First-principles data

Compound & Space group & Case & Method & Remark & Result \\
\hline
ordered Hg$_{0.5}$Zn$_{0.5}$Se (11-20) & P3m1 & film 8.3 angstroms in thickness & DFT (PBE) & doubtful: it includes the strain energy of another functional's geometry & surface energy 0.2 J/m² \\
SnPb$_2$Se$_3$ (11-20) & P-3m1 & film 8.5 angstroms in thickness & DFT (LDA) & - & electron affinity 4.0 eV \\
ordered AlP$_{0.6}$As$_{0.4}$ (100) & Imm2 & film 7.9 angstroms in thickness & RPBE & - & ionization energy 5.5 eV \\
Bi$_2$Sb$_6$Se$_5$STe$_6$ & Pm & - & r2SCAN+D4 & doubtful: it includes the strain energy of another functional's geometry & formation energy -0.2 eV per atom \\